Computed values

Formula; Space group; Case; Functional; Result
Hf5 S7 Se3; Cm; -; HSE06+D3(BJ); "theoretical smallest direct gap 1.702 eV; hole eff. mass (directional harmonic avg.) 0.441 mₑ"
CaSn2S5; P-1; -; HISS; theoretical smallest direct gap 2.154 eV
Ba1 Cu1 F1 S1; -; film with its surfaces parallel to the (100) planes, about 8 Å thick, with chlorine in place of the outermost fluorine; HSE06; theoretical smallest direct gap 2.886 eV
Fe1 Pt1 Sb2 Ti2 (110); I-42d; slab thickness = 8.5 Å; HSE06; theoretical smallest direct gap 0.764 eV